When (SF3)(BF4) [Pnma] is calculated with r²SCAN+rVV10 shifted to the HSE06 gap, the refractive index at 589 nm (along a) is 1.41, the refractive index at 589 nm (along b) is 1.47 and the refractive index at 589 nm (along c) is 1.48.
When C16H14S4 [P2_1/c] is calculated with r²SCAN+rVV10 shifted to the HSE06 gap, the refractive index at 589 nm (at 34° from c) is 1.69, the refractive index at 589 nm (at 17° from a) is 2.21 and the refractive index at 589 nm (along b) is 2.29.
We ran r²SCAN shifted to the HSE06 gap on K2BaCd2O4 (potassium barium cadmium oxide) [C2/m] and found that its refractive index at 589 nm (at 19° from a) is 1.85, its refractive index at 589 nm (along b) is 1.88 and its refractive index at 589 nm (at 56° from c) is 2.07.
We ran r²SCAN+U shifted to the HSE06 gap on CaLaCrVO6 [Pc] and found that its refractive index at 589 nm (nearly perpendicular to the ab plane) is 2.32, its refractive index at 589 nm (along b) is 2.36 and its refractive index at 589 nm (at 6° from a) is 2.41.
When gadolinium chromium borate [R32] is calculated with r²SCAN+U shifted to the HSE06 gap, the refractive index at 589 nm (across c) is 1.95 and the refractive index at 589 nm (along c) is 1.87.
When NH4Zr2(PO4)3 [R3c] is calculated with r²SCAN shifted to the HSE06 gap, the refractive index at 589 nm (across c) is 1.67 and the refractive index at 589 nm (along c) is 1.69.
We ran r²SCAN+rVV10 shifted to the HSE06 gap on Zn2SnSe4 (zinc tin selenide) [I-42m] and found that its refractive index at 589 nm (across c) is 3.08 and its refractive index at 589 nm (along c) is 3.00.
When GaPO2S2 [C2] is calculated with r²SCAN shifted to the HSE06 gap, the refractive index at 589 nm (along b) is 1.93, the refractive index at 589 nm (at 11° from c) is 1.96 and the refractive index at 589 nm (at 28° from a) is 2.07.
When K2BiMoO4(PO4) [Ibca] is calculated with r²SCAN shifted to the HSE06 gap, the refractive index at 589 nm (along a) is 1.84, the refractive index at 589 nm (along b) is 1.87 and the refractive index at 589 nm (along c) is 1.85.
When Cd3SnBr8 (cadmium tin bromide) [R-3m] is calculated with r²SCAN+rVV10 shifted to the HSE06 gap, the refractive index at 589 nm (across c) is 2.18 and the refractive index at 589 nm (along c) is 2.12.
When auerbakhite (Tl2MnAs2S5) is calculated with r²SCAN shifted to the HSE06 gap, the refractive index at 589 nm (along a) is 3.02, the refractive index at 589 nm (along b) is 2.86 and the refractive index at 589 nm (along c) is 2.83.
We ran r²SCAN+rVV10 shifted to the HSE06 gap on Sr3Ce2ThP6 (strontium cerium thorium phosphide) [C2/m] and found that its refractive index at 589 nm (at 4° from a) is 3.57, its refractive index at 589 nm (along b) is 3.70 and its refractive index at 589 nm (nearly perpendicular to the ab plane) is 2.97.
We ran r²SCAN+rVV10 shifted to the HSE06 gap on C14H14MnN10 [P-1] and found that its refractive index at 589 nm (at 40° from c) is 1.76, its refractive index at 589 nm (at 23° from b) is 1.84 and its refractive index at 589 nm (at 54° from a) is 2.36.
We ran r²SCAN+rVV10 shifted to the HSE06 gap on C21H30AuF6Sb [R3] and found that its refractive index at 589 nm (across c) is 1.75 and its refractive index at 589 nm (along c) is 1.64.
We ran r²SCAN shifted to the HSE06 gap on RbY(SeO4)2 [P-3] and found that its refractive index at 589 nm (across c) is 1.62 and its refractive index at 589 nm (along c) is 1.65.
We ran r²SCAN+rVV10 shifted to the HSE06 gap on C7H6ClFN2S [P-1] and found that its refractive index at 589 nm (at 47° from b) is 1.64, its refractive index at 589 nm (at 43° from b) is 1.91 and its refractive index at 589 nm (at 33° from c) is 2.05.